With DFT (LDA), we obtain for IrNiCuAl (Pmmm) an electronic DOS in a window of about ±0.2 eV centered on the Fermi energy of 0.797 states/eV per atom and a ⟨v_F⟩ of 3.101 10⁵ m/s. With DFT-PBEsol, we obtain for BrI2Na3 (Imm2) a static dielectric constant κ of 4.2. Calculations on In3O6Sc (R-3) (+5.4% shear strain between [11-20] and [0001]) with DFT-r2SCAN yield an avg. NN distance r_NN of 2.109 Å, a shortest In nearest-neighbour distance of 2.118 Å and a distance from In to its farthest first-shell neighbor of 2.297 Å. With DFT-r2SCAN, we obtain for Na2NiCrF7 (Imma) (-0.5% biaxial strain in the (001) plane) a magnetization M of 0.45 μ_B/atom. Calculations on Al3CoNi2 (P4/mmm) with SCAN+rVV10 yield a mean atomic volume of 11.4 Å³ per atom. With DFT-r2SCAN, we obtain for Al3As8Ga5 (R3m) (R3m order with 25% unlike pairs) an E − E(R3m order, 38% unlike pairs) of -0.662 meV atom⁻¹. With rev-vdW-DF2, we obtain for CLiNO (R-3) a harmonic mean of the directional hole effective masses of 3.004 m₀. With r2SCAN+D3(BJ), we obtain for AgBiS2 (R3m) a calculated electronic band gap of 1.78 eV. When AgBiS2 (cubic distorted rocksalt, Fm-3m) is measured, the optical gap is 0.9 eV (bulk). Calculations on Pb4Fe3O8I (P4/mmm) (at 3 GPa) with AM05 yield an electronic DOS in a window of about ±0.4 eV centered on the Fermi energy of 0.430 states/eV per atom, a spin polarisation near the Fermi level of -50.04 % and a maximum local spin moment of 3.597 μ_B. With DFT-PBEsol, we obtain for YMnFeSi2 (F222) (F222 order) a mean atomic volume of 14.8 Å³ per atom. Calculations on CoPt5 (P4/mmm) (on the lattice of CoAu5) with PBEsol+DMFT yield a maximum long-time d-shell magnetic moment in the paramagnetic phase of 1.777 μ_B and a maximum equal-time d-shell moment of 1.951 μ_B. With SevenNet-l3i5 (machine-learned potential), we obtain for L12 GePt3 (Pm-3m) a longitudinal sound velocity v_l (polycrystalline) of 4.016 km s⁻¹, a transverse elastic wave velocity in the polycrystal of 1.700 km s⁻¹ and a Debye temperature from elastic constants of 228.9 K. Calculations on AsCa2Cs2P (P4mm) with HSE06+BSE yield a median optical transition energy of 4.208 eV. With DFT-r2SCAN, we obtain for ilmenite-type O3SnZn (at 10 GPa) an electron effective mass m* of 0.24 m₀. Calculations on Ta4V5 (P-3m1) (on the lattice of Ta4Nb5) with DFT-r2SCAN (remark: doubtful) yield a C44 of 37.63 GPa, a Poisson's ratio from the Hill-averaged bulk and shear moduli of 0.282, a longitudinal sound velocity v_l (polycrystalline) of 3.647 km s⁻¹, a transverse elastic wave velocity in the polycrystal of 2.010 km s⁻¹ and a Debye temperature from elastic constants of 254.4 K. Calculations on rocksalt SZn (Fm-3m) (started as rocksalt) with DFT (LDA) yield an electronic DOS in a window of about ±0.2 eV centered on the Fermi energy of 0.255 states/eV per atom, a ⟨v_F⟩ of 3.924 10⁵ m/s and an energy difference ΔE with respect to the wurtzite phase of 276.8 meV atom⁻¹.